DFT results

InAsTe3 in P2_1/m, hole carriers / HSE06 with spin–orbit coupling / Seebeck coefficient at 600 K (doping 1e+18 per cm³) -54 μV/K / Seebeck coefficient at 600 K (doping 1e+19 per cm³) -2 μV/K / Seebeck coefficient at 600 K (doping 1e+20 per cm³) 223 μV/K / Seebeck coefficient at 600 K (doping 1e+21 per cm³) 114 μV/K
Ca3CrN4 in Pnma, hole carriers / HSE06 with spin–orbit coupling / Seebeck coefficient at 600 K (doping 1e+18 per cm³) 669 μV/K / Seebeck coefficient at 600 K (doping 1e+19 per cm³) 471 μV/K / Seebeck coefficient at 600 K (doping 1e+20 per cm³) 276 μV/K / Seebeck coefficient at 600 K (doping 1e+21 per cm³) 104 μV/K
PrAlH6 in R-3m, electrons / r2SCAN with spin–orbit coupling / Seebeck coefficient at 600 K (doping 1e+18 per cm³) -564 μV/K / Seebeck coefficient at 600 K (doping 1e+19 per cm³) -372 μV/K / Seebeck coefficient at 600 K (doping 1e+20 per cm³) -210 μV/K / Seebeck coefficient at 600 K (doping 1e+21 per cm³) -85 μV/K
olivine NaYGeO4, electrons in the conduction band / r2SCAN with spin–orbit coupling / Seebeck coefficient at 600 K (doping 1e+18 per cm³) -483 μV/K / Seebeck coefficient at 600 K (doping 1e+19 per cm³) -288 μV/K / Seebeck coefficient at 600 K (doping 1e+20 per cm³) -118 μV/K